Simulation summary

r²SCAN+rVV10 gives In2Ge2Te5 [P-31m] a density of 5.95 g/cm³, an energy above competing phases of 43 meV/atom, a cohesive energy of 3.11 eV/atom and a states at Fermi level of 0.04 per eV per atom.

r²SCAN+rVV10 gives triclinic BeAl2TeSe3 [P1] a density of 4.27 g/cm³, an energy above competing phases of 29 meV/atom and a cohesive energy of 3.99 eV/atom.

DFT-r2SCAN predicts that monoclinic ReCoCu2AuGe [C2/m] has a density of 12.94 g/cm³, an energy above competing phases of 83 meV/atom, a cohesive energy of 4.53 eV/atom and a states at Fermi level of 0.43 per eV per atom.

DFT-r2SCAN predicts that monoclinic TmPtScO5 [Cm] has a density of 8.55 g/cm³ and an energy above competing phases of 61 meV/atom.

DFT-r2SCAN gives monoclinic W6Co5Al2 [C2/m] a density of 14.15 g/cm³, a cohesive energy of 6.09 eV/atom and a states at Fermi level of 0.723 per eV per atom.

DFT-r2SCAN gives monoclinic Ca3SnO4 [P2_1/m] a density of 4.20 g/cm³, an energy above competing phases of 139 meV/atom and a cohesive energy of 5.28 eV/atom.

r²SCAN+U gives monoclinic CuMg4Ni3O8 [C2/m] a density of 5.20 g/cm³ and an energy above competing phases of 36 meV/atom.

r²SCAN+rVV10 predicts that tetragonal Hf(CO3)2 [I-42d] has a density of 4.23 g/cm³, an energy above competing phases of 105 meV/atom and a cohesive energy of 6.46 eV/atom.

DFT-r2SCAN gives tetragonal Nb2Si [I4/mcm] (spin polarisation off) a density of 7.26 g/cm³, a cohesive energy of 6.48 eV/atom and a states at Fermi level of 0.596 per eV per atom.

DFT-r2SCAN predicts that TiVFe2Ru4 [P4/mmm] has a density of 9.42 g/cm³, an energy above competing phases of 19 meV/atom, a cohesive energy of 5.78 eV/atom and a states at Fermi level of 0.52 per eV per atom.

r²SCAN+U+rVV10 gives triclinic Mg3Co9Si16O39(CN)F9 [P1] a density of 3.37 g/cm³ and an energy above competing phases of 43 meV/atom.

DFT-r2SCAN predicts that monoclinic AlBO3 [C2/c] has a density of 2.58 g/cm³, an energy above competing phases of 45 meV/atom and a cohesive energy of 6.57 eV/atom.